Simulation summary

the first intermediate in the aqueous cleavage of the Ti-N bond of Ti(OH)3-NHTi(OH)3 (a cluster model of the oxidised surface of a nitride of Ti) by H2PO4⁻ (3 further explicit waters, etchant at 1 mol/L, a path on which the metal first binds the new group; at this point: with the bond whole and a new group other than water on the metal) was studied in ωB97M-V/SMD//B3LYP-D4, where its Ti–N(leaving group) Wiberg bond index equals 0.56, its partial charge on the central Ti from IAO population analysis equals 1.46 e and its q_IAO(leaving N) equals -0.92 e.